Simulation summary

compound  space group  case  theory  magnetic moment per atom [μB/atom]
rhombohedral Mn1 O3 Zr1  R3c, no. 161  +1.5% (0001) biaxial strain, out-of-plane dimension fixed  r²SCAN  0.00